Calculated properties

r2SCAN+rVV10 gives 1T-zirconium(IV) sulfide (T = 300 K) a lattice contribution to the thermal conductivity of 12 W/(m K), a k_L (no isotope scattering) of 12 W/(m K), a polycrystalline lattice thermal conductivity (100 nm grain size) of 6.3 W/(m K), a phonon thermal diffusivity of 7.5 mm²/s, a ρc_v of 1.63 MJ/(m³ K) and a mode-heat-capacity-weighted average anharmonic linewidth as a percentage of frequency of 3.8. Experiment gives it a thermal conductivity of 2.22 W/(m K).
r2SCAN predicts that IrRhBaO₆ [P312] (T = 300 K) has a lattice contribution to the thermal conductivity of 4.3 W/(m K), a k_L (no isotope scattering) of 4.3 W/(m K), a polycrystalline lattice thermal conductivity (100 nm grain size) of 3.5 W/(m K), a phonon thermal diffusivity of 2.0 mm²/s, a ρc_v of 2.14 MJ/(m³ K) and a mode-heat-capacity-weighted average anharmonic linewidth as a percentage of frequency of 1.7.
r2SCAN gives Y₃SbO₃ [C2/m] (T = 300 K) a phonon thermal conductivity along the a axis of 2.2 W/(m K), a lattice thermal conductivity along the b axis of 3.2 W/(m K) and a phonon thermal conductivity parallel to c of 1.8 W/(m K).
r2SCAN+U gives Mo₃Ca₂O₈ [P1̄] (T = 300 K) a phonon thermal conductivity along the a axis of 7.0 W/(m K), a lattice thermal conductivity along the b axis of 9.7 W/(m K) and a phonon thermal conductivity parallel to c of 6.9 W/(m K).
r2SCAN+U predicts that MgCoF6 [R-3] (at 600 K) has a lattice contribution to the thermal conductivity of 4.1 W/(m K), a k_L (no isotope scattering) of 4.1 W/(m K), a polycrystalline lattice thermal conductivity (100 nm grain size) of 3.5 W/(m K), a phonon thermal diffusivity of 1.2 mm²/s, a ρc_v of 3.46 MJ/(m³ K) and a mode-heat-capacity-weighted average anharmonic linewidth as a percentage of frequency of 5.0.
r2SCAN gives RbPtS₂O₈ [P1̄] (T = 300 K) a phonon thermal conductivity along the a axis of 2.8 W/(m K), a lattice thermal conductivity along the b axis of 0.73 W/(m K) and a phonon thermal conductivity parallel to c of 1.0 W/(m K).
r2SCAN+rVV10 predicts that Sn5O6 [P21/c] (at 300 K) has a lattice contribution to the thermal conductivity of 4.2 W/(m K), a k_L (no isotope scattering) of 4.3 W/(m K), a polycrystalline lattice thermal conductivity (100 nm grain size) of 2.7 W/(m K), a phonon thermal diffusivity of 2.1 mm²/s, a ρc_v of 1.96 MJ/(m³ K) and a mode-heat-capacity-weighted average anharmonic linewidth as a percentage of frequency of 1.5.
r2SCAN+rVV10 predicts that ordered Sc₂Te₂.₅S₀.₅ [C2/m] (T = 600 K) (remark: metallic, and in good metals electrons carry most of the heat; the lattice part leaves out scattering by electrons, so may be too high) has a lattice contribution to the thermal conductivity of 1.2 W/(m K), a k_L (no isotope scattering) of 1.2 W/(m K), a polycrystalline lattice thermal conductivity (100 nm grain size) of 0.99 W/(m K), a phonon thermal diffusivity of 0.84 mm²/s, a ρc_v of 1.48 MJ/(m³ K) and a mode-heat-capacity-weighted average anharmonic linewidth as a percentage of frequency of 5.7.
r2SCAN+rVV10 predicts that Nb₂Cs₃Br₉ [P6₃/mmc] (T = 300 K) has a lattice contribution to the thermal conductivity of 0.42 W/(m K), a k_L (no isotope scattering) of 0.42 W/(m K), a polycrystalline lattice thermal conductivity (100 nm grain size) of 0.37 W/(m K), a phonon thermal diffusivity of 0.35 mm²/s, a ρc_v of 1.22 MJ/(m³ K) and a mode-heat-capacity-weighted average anharmonic linewidth as a percentage of frequency of 4.6.
r2SCAN+U predicts that manganite (manganese(III) oxyhydroxide) (T = 300 K) has a phonon thermal conductivity along the a axis of 19 W/(m K), a lattice thermal conductivity along the b axis of 9.9 W/(m K) and a phonon thermal conductivity parallel to c of 20 W/(m K).
r2SCAN predicts that Ba2HoRuO6 [Fm-3m] (at 300 K) has a lattice contribution to the thermal conductivity of 6.9 W/(m K), a k_L (no isotope scattering) of 6.9 W/(m K), a polycrystalline lattice thermal conductivity (100 nm grain size) of 5.0 W/(m K), a phonon thermal diffusivity of 2.9 mm²/s, a ρc_v of 2.37 MJ/(m³ K) and a mode-heat-capacity-weighted average anharmonic linewidth as a percentage of frequency of 1.7.
r2SCAN gives yttrium niobate [I4₁/amd] (T = 300 K) a phonon thermal conductivity along the a axis of 3.2 W/(m K), a lattice thermal conductivity along the b axis of 3.2 W/(m K) and a phonon thermal conductivity parallel to c of 3.6 W/(m K).